Computed values

crystal & space group & theory & remark & ΔHf [eV per atom] \\
\hline
TaNbS5 & Pm & PBEsol & doubtful: it includes the strain energy of another functional's geometry & -0.78 \\
orthorhombic MoPtSi3W & #38 & MACE-MPA-0 (machine-learned potential) & - & -0.20 \\
cubic GePtZr & #216 & LDA & - & -1.03 \\
orthorhombic CuPtW2 & #25 & r²SCAN & - & 0.06 \\